DFT results

Task: estimate the DFT (r2SCAN) result for ZnCu2GeTe3S [Cm] (uniaxially strained by +3.6% along [010]) (remark: without LO-TO splitting).
Answer: highest-frequency Γ mode without LO–TO splitting 300 1/cm

Task: estimate the r²SCAN+D4 result for Cu2SrO2 [I41/amd] (remark: without LO-TO splitting).
Answer: highest-frequency Γ mode without LO–TO splitting 614 1/cm

Q: What does DFT (PBEsol) give for ZnCdMg2O4 [P-4m2] (remark: without LO-TO splitting)?
A: The highest-frequency Γ mode without LO–TO splitting is 606 1/cm.

Task: estimate the SG4 result for GaRuMg [Pmmm] (+0.8% (100) biaxial strain) (remark: without LO-TO splitting).
Answer: highest-frequency Γ mode without LO–TO splitting 317 1/cm